| compound | space group | case | functional | remark | result |
|---|---|---|---|---|---|
| Na2O | Fm-3m | - | DFT-PBE | - | highest phonon frequency at q = 0 for the cell used in the calculation 343.6 1/cm |
| ZnCdMg2O4 | R3m | (11-20) surface plane, 7.8 Å slab | DFT-PBE | - | γ_surf 1.30 J/m² |
| SnZnS2 | R3m | 2D sheet, 4-layer stack | rev-vdW-DF2 | - | computed energy band gap 0.91 eV |
| TaFeN2 | P-6m2 | (11-20) surface plane, 5.9 Å slab | DFT-PBE | - | average DOS within approximately ±0.2 eV of the Fermi level 0.696 states/eV per atom; spin polarisation near the Fermi level -82.02 %; largest atomic spin magnetic moment 2.115 Bohr magnetons |
| Al3In3Se4Te2 | - | 2D sheet | DFT-r2SCAN | - | computed energy band gap 1.96 eV |
| L12 PdAu3 | Pm-3m | - | DFT-PBE | - | lattice parameter a 4.101 Å; D_calc 16.79 g/cm3; average nearest-neighbor distance 2.900 Å; shortest interatomic distance 2.900 Å |
| perovskite MgKF3 | Pm-3m | neutral V_F defect, relative to the pure elements, supercell of 40 atoms | PBE+D3 | doubtful: it includes the strain energy of another functional's geometry | E_f 7.45 eV |
| La2Li2Si3 | Cmcm | - | DFT (LDA) | doubtful: it includes the strain energy of another functional's geometry | formation energy from the elements -0.66 eV atom⁻¹ |